First-principles data

MoSi2 (I4/mmm), cleavage through a sheet of Al on Mo sites in the (001) plane, C11b structure, 2.44 Al per nm² or 1 per 4 primitive cells of the plane, neutral cell, cut between atomic planes 1.33 Å apart, with Si outermost on both sides by RPBE on rescaled r2SCAN geometries (remark: not checked against measurements) → change in the rigid work of separation per Al atom (from the pure crystal's) -1.69 eV, peak traction (in rigid separation, estimated at r2SCAN's peak opening) 28.7 GPa, relative change in the peak traction (from the pure crystal's, estimated at r2SCAN's peak opening) -10.8 %